First-principles data

Q: What does transition-state theory on RPBE//r²SCAN+rVV10 give for the reaction GaCl3(g) → GaCl2* + Cl* (dissociative adsorption; GaCl2 goes to the Ge rest atom and Cl to the Ge adatom) at an adatom and the nearest rest atom (bare Ge and bare Ge) on clean Ge(111)-2×2 with adatoms (1.66 nm² cell) (remark: r2SCAN+rVV10 missed its lab check on barriers)?
A: The common logarithm of the rate constant in s⁻¹ for the adsorbed reactant to cross the barrier at 300 °C is 10.8, the common logarithm of the rate constant in s⁻¹ for the adsorbed reactant to cross the barrier at 400 °C is 11.0 and the common logarithm of the rate constant in s⁻¹ for the adsorbed reactant to cross the barrier at 500 °C is 11.2.

Task: estimate the r²SCAN+rVV10 result for the band of the bend of OH bonded to Si (mixed with the motion of the slab's own bonds; Si-O stretch of OH bonded to Si; 8 modes per cell) at the reacting site before the step O-H* + HfCl4 → O-HfCl3* + HCl on Si(111), with one OH on each top Si atom (1.2 nm² cell) (remark: an idealized termination).
Answer: mean harmonic wavenumber weighted by IR intensity 938 cm⁻¹ and harmonic frequency ω of the deuterated analog (D for H) 693 cm⁻¹

Task: estimate the PBEsol on HSE06 geometries result for Se on O's site in monoclinic ZrO2 [P21/c] (charge +1, spin 1/2, on the O site with 3 Zr at a mean 2.09 Å, about C1 symmetry, nucleus: Zr with 6 O at 2.05 to 2.28 Å and 1 Se at 2.54 Å, 2.54 Å from the atom with the most spin) (remark: this charge is never the stable one; the isotropic part is numerically unsure by about 3 MHz; the isotropic part lacks core polarization).
Answer: ⁹¹Zr isotropic hyperfine coupling constant -14.3 MHz

Task: estimate the ωB97M-V//r²SCAN+rVV10 result for pyridine adsorbed on α-quartz SiO2(0001) with 9.7 F per nm² (coverage 0.70 per nm², intact) (remark: not checked against measurements).
Answer: ΔE_ads (negative means binding) -0.77 eV

Q: What does hybrid DFT (HSE06) give for N at an interstitial site in lead zirconium oxide [Pbam] (with the pure elements as reservoirs) (remark: a lower state may be missing; the guest may have taken a host atom's site; not checked against measurements)?
A: The charge-state -3 formation energy (E_F at the VB maximum) is 10.25 eV.

Task: estimate the DFT (r2SCAN) result for H interstitial in amorphous In-La-O (In:La = 5:1) (charge +1, as a hydroxyl whose O is bonded to In at 2.14 Å, In at 2.29 Å, In at 2.43 Å, with the next O 2.05 Å from H) (remark: a learned potential made the glass; this method's wavenumbers just missed their lab check).
Answer: harmonic wavenumber of the O–H stretching mode 3539 cm⁻¹, O-H bond length 0.976 Å and QTAIM charge of H 0.58 e

Task: estimate the PW6B95-D3(BJ)//ωB97X-D3(BJ) result for the addition reaction Ta((CH3)3CN)(N(CH3)2)3(g) + Si2H6(g) → Ta(SiH3NC(CH3)3)(N(CH3)2)3(SiH3)(g) (remark: not checked against measurements; a lower saddle may exist).
Answer: activation enthalpy ΔH‡ at 298 K for the singlet pathway from isolated reactants 97.6 kJ mol⁻¹

Q: What does hybrid DFT (HSE06) give for Ta at the Al position in magnesium aluminum oxide spinel [Fd-3m] (remark: spin-orbit coupling matters here, and is left out; less sure for a partly filled d or f shell; the host's gap may be too narrow)?
A: The (2+/+) charge transition level above the VBM is 4.12 eV, the (2+/+) charge transition level below the CBM is 3.06 eV, the (+/0) charge transition level above the VBM is 5.20 eV, the (+/0) charge transition level below the CBM is 1.98 eV, the (0/-) charge transition level above the VBM is 6.18 eV and the (0/-) charge transition level below the CBM is 1.00 eV.

Task: estimate the harmonic transition-state theory on rev-vdW-DF2 result for the reaction RuO3* → RuO2* + O* on Ru(0001) precovered with 15.7 Si per nm² (1.02 nm² cell) (remark: this method missed its lab check on clean surfaces' barriers; the barrier may be far too high, as the path may not begin at the reactant's lowest pose; the layer is metastable; only an estimate, as no saddle converged).
Answer: 300 °C reverse rate constant per site at unit coverages, log10(k/s⁻¹) 0.8

Q: What does ωB97M-V/SMD//B3LYP-D4 give for the cleavage of the Si–Si bond in the Si cluster model Si(OH)3-SiH2F by aqueous HF2⁻ (3 further explicit waters, etchant at 1 mol/L, associative path) (remark: this method missed its lab check)?
A: The Gibbs energy ΔG of the post-reactive complex relative to the reactants at infinite separation (25 °C) is -121.8 kJ mol⁻¹.

Q: What does hybrid DFT (HSE06) give for a vacancy of Ge in α-quartz GeO2 [P3121] (net spin 1 μB at charge -1 and 0 μB at charge -2, in a metastable form at charge -1) (remark: one charge is never the lowest (negative U); the carrier changes its orbital on the way; one vibration describes it poorly; such barriers missed their lab check, and real ones can be far lower)?
A: The classical thermal barrier for electron capture from the 1D configuration-coordinate model, starting charge state -1 is 0.11 eV.

Task: estimate the r²SCAN+rVV10 result for α-PbO2-type TiO2 with 1 Ga for Ti and 1 P for Ti in 8 formula units (lowest arrangement found, stress-free, space group C2) (remark: not checked against measurements; the α-PbO2-type cell's phonons weren't tested).
Answer: smallest lattice constant 4.465 Å, middle value of the three lattice constants 4.814 Å, length of the longest cell axis 5.418 Å, cell volume divided by the number of formula units 29.11 Å³ and maximum deviation of the atoms from their ideal crystallographic positions 0.23 Å